First-principles data

LDA gives Ca3PBr3 in Pm-3m, No. 221 (-1.5% uniaxial strain along [001]) (remark: doubtful) a mean electronic relative permittivity of 5.570 and a long-wavelength refractive index (mean over directions) of 2.360. HSE06 predicts that BeMgSn2Sb4 in I-42m has an energy of formation of -0.12 eV/atom. MS1 predicts that IrNaTe2 in P6_3/mmc, No. 194 has a volume of 25.8 Å³/atom. r2SCAN predicts that B4 MgSe (+1% biaxial strain in the (0001) plane) has an energy relative to the unstrained cell of 1.369 meV/atom and a mean in-plane stress, positive in tension of 0.822 GPa. MACE-MPA-0 (machine-learned potential) predicts that Hg2Zn2SSe3 in R3m has a volume of 26.2 Å³/atom. rVV10 predicts that FeSi2 in P4/mmm (+2% uniaxial strain along [001]) has a lowest optical phonon at the zone centre (negative if imaginary) of 221.5 cm⁻¹. LDA gives ordered Cd0.5Hg0.5Se0.25Te0.75 in P3m1, No. 156 a volume of 32.3 Å³/atom. TM gives BeCd3Se2Te2 in C2 a mean electron mass of 0.12 m_e. PBEsol predicts that CaIn2PbBr6 in R3 has an elastic Debye temperature of 106.6 K. HSE06 gives Hf3Sb in Pm-3m a calculated band gap of 0.00 eV. r2SCAN predicts that MnCo2Ge in Fm-3m (-4.5% biaxial strain in the (001) plane) has a volume of 11.1 Å³/atom. rVV10 gives SnGeMoSiO6 in R3, No. 146 a bulk modulus of 49 GPa. PBEsol gives AuRuHfMg in F-43m, No. 216 (on the lattice of MgHfRuRh) a density of states within about 0.2 eV of the Fermi level of 0.524 states/eV per atom, a mean Fermi velocity of 5.580 10⁵ m/s, a Drude plasma energy (mean over directions) of 5.535 eV and a resistivity times mean free path, ρλ (mean over directions) of 10.24 10⁻¹⁶ Ω m². LDA gives LaH2I in R-3m an energy of formation of -1.18 eV/atom. r2SCAN gives In5As2PSO2 in Pmm2 a mean distance from P to its 4 nearest neighbours of 2.540 Å. N12 predicts that ordered Sn0.1Ge0.1Si0.8 in Cm, No. 8 has a mean electron mass of 0.26 m_e.